| Formula | Case | Method | Remark | E$_a$ (from the adsorbed state) [eV] | E(TS) − E(separated reactants) [eV] | Reverse barrier from the adsorbed products [eV] | Overall E$_a$ (max. rise from any state to a later one, incl. desorption) [eV] |
|---|---|---|---|---|---|---|---|
| OH-terminated α-quartz SiO$_2$(0001) (geminal silanols, 9.7 OH/nm²) | etch step (*O)SiF3 + FNO(g) → *ONO + SiF4(g) (FNO breaking the last Si-O back bond; once the site has reacted with 1 HF), 1.44 nm² slab model | rev-vdW-DF2//r2SCAN+rVV10 | r2SCAN+rVV10 missed its lab check on barriers; a lower path may exist | 0.92 | 0.67 | 0.77 | 0.92 |